Simulation summary

formula	case	method	remark	ΔS(298 K, 1 bar) relative to separated reactants [J/(mol K)]
product complex of the gas-phase reaction Hf(CH3O)(MeCp)2(CH3) + cyclo[NHSiH2NHSiH2] → Hf(cyclo[NSiH2NHSiH2])(MeCp)2(CH3) + CH3OH	singlet; second reactant: a molecular model of a silazane ring of two Si; surface modeled: silicon nitride	ωB97X-D3(BJ)	a structure keeps a stray imaginary mode	-177.9